Calculations on near-interfacial V_O in an amorphous HfO2/In3GaZn2O8 bilayer, both layers amorphous (d = 4.4 Å from interface 1 into a-HfO2, local coordination 3 × Hf) with TASK (remark: one site in one model; one charge is only metastable; the defect moves or rebonds away from this site; not converged with the cell's size; a lower structure may be missing; the same calculation in HSE06 missed its lab check) yield a (+2/+1) charge transition level above the VBM of amorphous In3GaZn2O8 of 4.89 eV and a (+2/0) charge transition level above the VBM of amorphous In3GaZn2O8 of 3.69 eV.
Calculations on a V_O + NH complex near the a-Al2O3/a-In3GaZn2O8 interface (within non-crystalline In3GaZn2O8, 0.4 Å from interface no. 1) with r2SCAN (remark: one site in one model; a metastable level in HSE06; the glass itself may hold the carrier; the same calculation in HSE06 missed its lab check) yield a (+2/+1) charge transition level above the VBM of amorphous In3GaZn2O8 of 0.89 eV and a (+1/0) charge transition level above the VBM of amorphous In3GaZn2O8 of 0.17 eV.